Compound; Symmetry; Method; Electron effective mass [electron masses]
Rb2CoSe2; No. 72; r²SCAN+rVV10; 11.00